Computed values

- amorphous InGaZnO4, O atom (bonded to 1 In, 1 Ga and 1 Zn; 3.80 Å from the defect) at interstitial H (charge +1; as a hydroxyl; nearest metals In at 2.6 Å, Ga at 2.7 Å, Zn at 2.7 Å, Zn at 2.8 Å and Ga at 3.0 Å): LAK on r²SCAN geometries (remark: such values missed their lab check; a learned potential made the glass) quadrupole coupling C_Q of ¹⁷O 4.28 MHz